Computed values

1. tetragonal Co5FeTi4 (P4/mmm): r2SCAN imaginary part of the interband dielectric function at 0.5 eV 46, imaginary part of the interband dielectric function at 0.75 eV 28, imaginary part of the interband dielectric function at 1 eV 16, imaginary part of the interband dielectric function at 1.25 eV 15, imaginary part of the interband dielectric function at 1.5 eV 19, imaginary part of the interband dielectric function at 2 eV 24
2. tetragonal NiMo9Si6 (I-42m): r2SCAN imaginary part of the interband dielectric function at 0.5 eV 78, imaginary part of the interband dielectric function at 0.75 eV 67, imaginary part of the interband dielectric function at 1 eV 62, imaginary part of the interband dielectric function at 1.25 eV 57, imaginary part of the interband dielectric function at 1.5 eV 44, imaginary part of the interband dielectric function at 2 eV 26
3. tetragonal ZnIrNiZr (I-4m2): r2SCAN imaginary part of the interband dielectric function at 3 eV 18, imaginary part of the interband dielectric function at 5 eV 14
4. orthorhombic AlZnPt2Ca2 (Ibam): r2SCAN imaginary part of the interband dielectric function at 3 eV 6.8, imaginary part of the interband dielectric function at 5 eV 4.3
5. monoclinic Au7Ca3Si2 (P2/m): r2SCAN imaginary part of the interband dielectric function at 3 eV 8.5, imaginary part of the interband dielectric function at 5 eV 5.8
6. rhombohedral Ni8La3Ca (R3m): r2SCAN imaginary part of the interband dielectric function at 3 eV 18, imaginary part of the interband dielectric function at 5 eV 8.6
7. tetragonal InNi2Ho2 (P4/mbm): r2SCAN imaginary part of the interband dielectric function at 0.5 eV 78, imaginary part of the interband dielectric function at 0.75 eV 60, imaginary part of the interband dielectric function at 1 eV 34, imaginary part of the interband dielectric function at 1.25 eV 31, imaginary part of the interband dielectric function at 1.5 eV 23, imaginary part of the interband dielectric function at 2 eV 19
8. Zr3RhSe (Cmcm): r2SCAN imaginary part of the interband dielectric function at 3 eV 12, imaginary part of the interband dielectric function at 5 eV 10
9. rhombohedral ordered Cu4Se1.5S1.5 (R-3m): r2SCAN imaginary part of the interband dielectric function at 3 eV 5.0, imaginary part of the interband dielectric function at 5 eV 8.6
10. orthorhombic CuY4Te3 (Cmmm): r2SCAN+rVV10 imaginary part of the interband dielectric function at 0.5 eV 35, imaginary part of the interband dielectric function at 0.75 eV 29, imaginary part of the interband dielectric function at 1 eV 20, imaginary part of the interband dielectric function at 1.25 eV 12, imaginary part of the interband dielectric function at 1.5 eV 8.3, imaginary part of the interband dielectric function at 2 eV 5.6
11. trigonal Al3Be8Tc (P3m1): r2SCAN imaginary part of the interband dielectric function at 0.5 eV 61, imaginary part of the interband dielectric function at 0.75 eV 45, imaginary part of the interband dielectric function at 1 eV 41, imaginary part of the interband dielectric function at 1.25 eV 38, imaginary part of the interband dielectric function at 1.5 eV 25, imaginary part of the interband dielectric function at 2 eV 23
12. monoclinic NiSiAsP2 (Cm): r2SCAN imaginary part of the interband dielectric function at 3 eV 14, imaginary part of the interband dielectric function at 5 eV 14